Al2 As2 Bi1 Ga1 in I-4m2 by HLE17 -> mean electron effective mass 0.03 m_e
Au3 Ge1 in Pm-3m by DFT-HSE06 (remark: doubtful) -> mean Fermi velocity 10.66 10⁵ m/s
Bi4 O4 Se3 in Amm2 by HSE03 -> calculated band gap 1.1 eV
Hf6CNO in P312 by WC -> density of states within about 0.4 eV of the Fermi level 0.692 states/eV per atom
Ag1 Al3 Ni2 in P4/mmm by DFT-PBEsol -> phonon-limited resistivity at 300 K 7 μΩ cm
Pt4SiGe3 in Cm by SCAN -> density of states within about 0.2 eV of the Fermi level 0.341 states/eV per atom
Ag1 As1 Te2 Y2 in I-4m2 by DFT-HSE06 -> lowest optical phonon at the zone centre (negative if imaginary) 24.41 cm⁻¹
Er3 Sb2 Te1 in P-3m1 by PET-OMat-S (machine-learned potential) -> lowest optical phonon at the zone centre (negative if imaginary) 61.59 cm⁻¹
Mg2Zn3STe4 in R3m, +1.5% biaxial strain in the (11-20) plane, other dimensions held by DFT-HSE06 -> calculated smallest direct gap 1.972 eV
Ca1 Fe2 Si2 in I4/mmm, uniaxially strained by -1% along [100] by SCAN+rVV10 -> net magnetic moment 0.8 μB/atom
Bi1 Ca2 Hg1 N1 in P4/mmm by rVV10 -> density of states within about 0.2 eV of the Fermi level 0.339 states/eV per atom
Ca2 Rh1 in Fm-3m by PET-OMAD-S (machine-learned potential) (remark: without LO-TO splitting) -> highest zone-center phonon frequency 203 cm-1
Pb1 Si1 Sn2 in P-6m2, uniaxially strained by -2% along [0001] by DFT-PBEsol (remark: doubtful) -> density of states within about 0.2 eV of the Fermi level 0.202 states/eV per atom
Ni7 Rh1 in Fm-3m by DFT-PBEsol -> net magnetic moment 0.7 μB/atom
MgZrRu4 in F-43m by DFT (LDA) -> calculated band gap 0.0 eV
Ag1 Pt2 Sn1 Sr1 in I-4m2, in the unit cell of SrMgPt₂Sn by DFT (LDA) -> density of states within about 0.2 eV of the Fermi level 0.480 states/eV per atom
N2 O1 Se3 in Cc by rVV10 (remark: doubtful: two programs disagree under rVV10) -> volume 20 Å³/atom
As1 Nb1 Sb2 Ta2 in Amm2 by DFT-r2SCAN -> density of states within about 0.2 eV of the Fermi level 0.186 states/eV per atom
TiCu3 in Pmmn, -1% uniaxial strain along [100] by DFT-PBEsol -> volume 12 Å³/atom
Cd1 N2 Si1 in I-42d by SOGGA -> volume 12 Å³/atom
Au2 Mn1 in I4/mmm, in the unit cell of TiAu₂ by DFT-PBEsol -> lowest optical phonon at the zone centre (negative if imaginary) 109.0 cm⁻¹
Co2 Fe1 in C2/c, uniaxially strained by +2.4% along [010] by DFT-PBEsol -> longest distance from Co to its first shell of neighbours 2.560 Å, mean transverse strain -0.813 %
Hg3 S1 Te3 Zn1 in R3m, (11-20) biaxial strain, ε = -1.2% by DFT (LDA) -> energy relative to the unstrained cell 2.008 meV/atom, mean in-plane stress, positive in tension -0.885 GPa
C1 Cu1 Hf2 in P6₃/mmc by DFT-PBEsol -> lowest optical phonon at the zone centre (negative if imaginary) 19.72 cm⁻¹